{"formula": "triclinic Y3CuO6", "sg": "P-1", "xc": "N12", "conduction-band effective mass [m₀]": 1.97}
{"formula": "triclinic C26H12S8", "sg": "P-1", "xc": "DD-RSH-CAM", "remark": "doubtful: the cell may not be fully relaxed", "calculated minimum vertical band gap [eV]": 2.792}
{"formula": "tetragonal YRh2B2C", "sg": "I4/mmm", "case": "pressurized to 10 GPa", "xc": "PET-OMat-S (machine-learned potential)", "average volume per atom [A^3/atom]": 11.8}
{"formula": "Ca3Cu7MgZn", "sg": "R-3m", "case": "R-3m order with 100% unlike pairs", "xc": "PET-OMat-S (machine-learned potential)", "formation enthalpy [eV/atom]": -0.14}
{"formula": "rhombohedral TaSeS", "sg": "R3m", "case": "R3m configuration, 25% heteroatomic pairs", "xc": "rev-vdW-DF2", "formation enthalpy [eV/atom]": -1.00}
{"formula": "NaLi2AcBi2", "sg": "P-3m1", "case": "on the lattice of NaLi2AcSb2", "xc": "PET-OMat-S (machine-learned potential)", "elastic stiffness coefficient c44 [GPa]": 32.02, "VRH Poisson's ratio": 0.217, "polycrystalline longitudinal sound velocity [km/s]": 3.319, "transverse elastic wave velocity in the polycrystal [km/s]": 1.994, "Debye temperature from elastic constants [K]": 221.5}
{"formula": "rhombohedral BaMgF2", "sg": "R-3m", "xc": "GGA-PBEsol", "formation enthalpy [eV/atom]": -2.68}
{"formula": "rhombohedral YCr2AlO6", "sg": "R3", "case": "R3 configuration, 62% heteroatomic pairs", "xc": "r2SCAN+rVV10", "remark": "not the ground state", "largest on-site spin moment [μB]": 2.587, "E − E(R3 order, 100% unlike pairs) [meV per atom]": -2.207}
{"formula": "Rb2AgCoCl6", "sg": "P-3m1", "xc": "GGA-PBEsol", "lowest zone-centre optic mode frequency (negative when imaginary) [cm⁻¹]": 45.55}
{"formula": "tetragonal RhPdAs", "sg": "P4/nmm", "xc": "r2SCAN meta-GGA", "formation enthalpy [eV/atom]": -0.50}
{"formula": "hexagonal Pd2Al3", "sg": "P6_3/mmc", "xc": "GGA-PBEsol", "electronic DOS in a window of about ±0.2 eV centered on the Fermi energy [states/eV per atom]": 0.409}
{"formula": "PdS", "sg": "P63/mmc", "xc": "PBEsol+DMFT", "calculated band gap [eV]": 0.00, "lab value": "PdS (P42/m): band gap = 1.6 eV"}
{"formula": "monoclinic ordered In0.5Ga0.5BAs2", "sg": "Cm", "xc": "HSE06 hybrid DFT", "absorption edge at α = 10 μm⁻¹ [eV]": 2.655, "optical reflectance for 589 nm light [%]": 32.72, "n at 589 nm": 3.661, "extinction coefficient κ (λ = 589 nm)": 0.200, "n at 193 nm": 1.974, "extinction coefficient κ (λ = 193 nm)": 3.083}
{"formula": "Pb3O4", "sg": "Pbam", "xc": "HSE06 hybrid DFT", "distance from lead to the furthest atom in its first coordination sphere [Å]": 3.202}
{"formula": "epsilon-Bi2O3", "case": "+1% axial strain in the [100] direction", "xc": "evGW0@PBEsol", "calculated band gap [eV]": 3.20, "lab value": "unstrained Bi2O3 (phase not stated): band gap = 2.8 eV (300 K, direct)"}
{"formula": "cubic KYHfTiO6", "sg": "F-43m", "xc": "MS1", "conduction-band effective mass [m₀]": 0.54}